First-principles data

Crystal	Space group	Case	Method	Result	measured
indium aluminum nitride (In7AlN8)	Pm	-1% biaxial strain parallel to (001)	r²SCAN	unit-cell edge length a 5.998 Å; lattice parameter b 3.451 Å; unit cell dimension c 11.38 Å; D_calc 6.644 g/cc; mean nearest-neighbor separation 2.079 Å; minimum first-shell coordination distance d_min of In 2.120 Å	-
titanium niobium silicide (TiNbSi2)	Immm	+1% biaxial strain parallel to (001)	PBEsol	unit-cell edge length a 3.572 Å; lattice parameter b 4.519 Å; unit cell dimension c 7.430 Å; D_calc 5.453 g/cc; mean nearest-neighbor separation 2.564 Å; minimum first-shell coordination distance d_min of Si 2.552 Å	-
TaWS2Se2	P3m1	+0.75% biaxial strain in the (0001) plane	r²SCAN+rVV10	unit-cell edge length a 3.336 Å; unit cell dimension c 12.68 Å; D_calc 7.975 g/cc; mean nearest-neighbor separation 2.485 Å; minimum first-shell coordination distance d_min of W 2.436 Å; longest W–neighbour distance in the first coordination sphere 2.546 Å	-
GdCu4Ga4Al4	I4/mmm	-	PBE+U	unit-cell edge length a 8.783 Å; unit cell dimension c 5.294 Å	-
strontium scandium tin oxide (SrSc2SnO6)	R32	under 4 GPa	PBE	unit-cell edge length a 5.641 Å; unit cell dimension c 14.04 Å; D_calc 5.050 g/cc; mean nearest-neighbor separation 2.042 Å; minimum first-shell coordination distance d_min of O 2.000 Å; longest O–neighbour distance in the first coordination sphere 2.211 Å	-
intermetallic IrNi5Cu2Al8	Cmmm	uniaxial strain ∥ [100]: +1.2%	PBEsol	unit-cell edge length a 5.897 Å; lattice parameter b 8.168 Å; unit cell dimension c 8.157 Å; D_calc 7.004 g/cc; mean nearest-neighbor separation 2.498 Å; minimum first-shell coordination distance d_min of Ni 2.462 Å	-
intermetallic CoPt3Cu2	P3m1	-1.5% biaxial strain parallel to (11-20)	PBEsol	unit-cell edge length a 2.659 Å; unit cell dimension c 12.65 Å; D_calc 16.30 g/cc; mean nearest-neighbor separation 2.540 Å; minimum first-shell coordination distance d_min of Co 2.458 Å; longest Co–neighbour distance in the first coordination sphere 2.715 Å	-
SrAs2O6	P-31m	under 4 GPa	LDA	unit-cell edge length a 4.839 Å; unit cell dimension c 5.261 Å; D_calc 5.190 g/cc; mean nearest-neighbor separation 1.900 Å; minimum first-shell coordination distance d_min of Sr 2.440 Å; longest Sr–neighbour distance in the first coordination sphere 2.440 Å	SrAs2O6 (PbSb2O6 type, P-31m) at ambient pressure: a = 4.85, c = 5.41 Å